Crystal, Space group, Method, Result
gamma-copper(I) bromide, F-43m, DFT (r2SCAN), avg. Bader charge (Cu) 0.53 e; avg. Bader charge (Br) -0.53 e
CaLaRh2As2, Imm2, DFT (r2SCAN), avg. Bader charge (Ca) 1.44 e; avg. Bader charge (La) 1.61 e; avg. Bader charge (Rh) -0.78 e; avg. Bader charge (As) -0.75 e
SrGa2Sb2, R-3m, r2SCAN+rVV10, avg. Bader charge (Sr) 1.39 e; avg. Bader charge (Ga) 0.30 e; avg. Bader charge (Sb) -1.00 e
MnNi2Al5, I4/mmm, DFT (r2SCAN), avg. Bader charge (Mn) -0.57 e; avg. Bader charge (Ni) -2.11 e; avg. Bader charge (Al) 0.96 e
Sr6Ga5, Immm, DFT (r2SCAN), avg. Bader charge (Sr) 1.25 e; avg. Bader charge (Ga) -1.50 e
Sc3Ni2Ga3, P-62m, DFT (r2SCAN), avg. Bader charge (Sc) 1.51 e; avg. Bader charge (Ni) -1.23 e; avg. Bader charge (Ga) -0.68 e
Sc2NbC2, R-3m, DFT (r2SCAN), avg. Bader charge (Sc) 1.18 e; avg. Bader charge (Nb) 1.86 e; avg. Bader charge (C) -2.05 e
KScI4, C2/c, r2SCAN+rVV10, avg. Bader charge (K) 0.85 e; avg. Bader charge (Sc) 1.81 e; avg. Bader charge (I) -0.67 e